First-principles data

formula	space group	system	theory	remark	result	measured
CdAl2SnO6	R3	neutral Sn vacancy (V_Sn), supercell of 40 atoms	DD-r2SCANH	-	theoretical widest gap near the Fermi level 1.796 eV; theoretical gap between filled and empty levels 0.000 eV; net spin moment of the cell 4 μB; largest spin moment on one atom 0.773 μB	-
L12 Pt3Sn	-	Cu substituting for Sn (Cu_Sn), 25% Cu-doped	SCAN+rVV10	-	density of states within about 0.4 eV of the Fermi level 0.636 states/eV per atom	-
TaRuPd2	P4/mmm	Zr substituting for Ta, 1 in 8	optB88-vdW	doubtful: it includes the strain energy of another functional's geometry	substitution energy -0.86 eV	-
ordered In0.75Ga0.25P0.25Sb0.75(11-20) surface	R3m	film 8.8 angstroms in thickness	HISS	-	theoretical smallest direct gap 1.656 eV	-
B20 NiSi	P213	-	rVV10	-	density of states within about 0.4 eV of the Fermi level 0.360 states/eV per atom	-
ordered Hg0.4Mg0.6S0.2Te0.4Se0.4	Pm	-	DFT (PBEsol)	-	energy of mixing from Hg2Mg3SSe4 and Hg2Mg3STe4 in the R3m structure 8.705 meV/atom	-
La2Mn3ZnGe4	P-4m2	neutral Ge vacancy (V_Ge) (next to 1 Ge and 4 Mn), vs. pure elements, 30 atoms/cell	DFT (PBEsol)	-	defect formation energy 3.38 eV	-
Mn4CuS8(0 0 1) surface	F-43m	film 13.8 angstroms in thickness	HSE06 hybrid DFT	not the ground state	theoretical band gap 0.00 eV	-
Ca3PdIn3Ge2(10-10) surface	P-62m	film 18.9 angstroms in thickness	r2SCAN meta-GGA	-	work function 3.23 eV	-
Sc2Cu2Sn	Cmmm	-	HSE06 hybrid DFT	-	density of states within about 0.2 eV of the Fermi level 0.574 states/eV per atom	-
Cu2SiSe4	I-42m	Br substituting for Se (Br_Se), 1 in every 20 substituted	PET-OMat-S (machine-learned potential)	-	substitution energy -0.51 eV	-
MgYAgCu	F-43m	neutral Mg vacancy (V_Mg), vs. pure elements, 32 atoms/cell	OFR2	doubtful: it includes the strain energy of another functional's geometry	defect formation energy 1.88 eV	-
ordered CdSe0.25S0.25Te0.5	Pm	-	DFT (PBEsol)	-	energy of mixing from Cd2SeTe and Cd2STe in the R3m structure 0.276 meV/atom	-
MgHf2Ga9	P4/mmm	Ta substituting for Hf (Ta_Hf), 1 in every 8 substituted	r2SCAN+SOC	-	density of states within about 0.4 eV of the Fermi level 0.369 states/eV per atom	-
PH4I	P4/nmm	Mo substituting for P (Mo_P), 1 in every 8 substituted	SCAN+rVV10	-	net spin moment of the cell 0.996 μB; largest spin moment on one atom 0.938 μB	-
MoGeO4(1 1 0) surface	I41md	film 6.8 angstroms in thickness	DFT (PBEsol)	-	net moment 0.00 μB/atom	-
YSeF(1 0 1) surface	P4/nmm	film 10.1 angstroms in thickness	EV93	-	ionization energy 4.12 eV	-
LiZrPtGa(1 1 0) surface	F-43m	film 6.7 angstroms in thickness	r2SCAN meta-GGA	-	work function 3.29 eV	-
CaIn2Ir4Ge4	I-42m	-	PET-OMAD-S (machine-learned potential)	-	shear modulus (Hill average) 64.78 GPa; Young's modulus (Hill average) 169.2 GPa; elastic constant C11 255.6 GPa; elastic constant C12 61.10 GPa; elastic constant C13 111.4 GPa; elastic constant C33 231.9 GPa	-
Sc2Te3	P21/m	-	HSE12s	-	theoretical smallest direct gap 1.058 eV	-
NbGe2	P3212	Zn substituting for Ge (Zn_Ge), 1 in every 18 substituted	r2SCAN meta-GGA	-	substitution energy 0.16 eV	-
LaPdAuSn2	P21/m	(010) surface, 9.2 Å film	DFT (PBEsol)	-	surface energy 1.02 J/m2	-
CuAuO2	P63/mmc	(10-10) surface, 7.7 Å film	r2SCAN meta-GGA	-	density of states within about 0.2 eV of the Fermi level 0.419 states/eV per atom; largest spin moment on one atom 0.000 μB	-
Zr2PdAl3	R-3m	-	DFT-LDA	-	density of states within about 0.4 eV of the Fermi level 0.867 states/eV per atom	-
CoGe(1 0 0) surface	Pnma	film 8.0 angstroms in thickness	HSE06 hybrid DFT	doubtful: it includes the strain energy of another functional's geometry	surface energy 0.57 J/m2	-
Ba2Cu4GeSb3	P-4m2	neutral Cu vacancy (V_Cu) (site 1 of 3), supercell of 30 atoms	DFT (PBEsol)	-	density of states within about 0.4 eV of the Fermi level 0.384 states/eV per atom	-
Sb6Se4Te5	C2/m	two-dimensional (2D) nanosheet, 1-layer	MACE-MPA-0+D3(BJ) (machine-learned potential)	-	energy of formation -0.12 eV/atom	-
Y5Pd4In(1 0 1) surface	P4/mmm	film 13.7 angstroms in thickness	rMS-RPBEl	-	work function 3.52 eV	-
CoSe2	Fd-3m	-	PET-OMat-S (machine-learned potential)	-	energy of formation -0.26 eV/atom	CoSe2 (phase not stated): formation enthalpy = -118.4 kJ/mol (298.15 K, direct synthesis calorimetry)
ordered Bi2Te1.5S1.5	Pmn21	-	HSE06+D3	-	volume 31.5 Å³/atom	-
MgTiZn2	-	(110) surface slab, thickness ≈ 9 Å, Ag substituted for the outermost Mg	DFT (PBEsol)	-	net moment 0.12 μB/atom	-
CoAg3C6N6	P-31m	neutral Ag vacancy (V_Ag), supercell of 32 atoms	SCAN+rVV10	-	net spin moment of the cell 1 μB; largest spin moment on one atom 0.279 μB	-